{"formula": "rhombohedral KBe₂BO₃Cl₂", "sg": "R32, No. 155", "xc": "PBEsol", "calculated band gap [eV]": 5.7}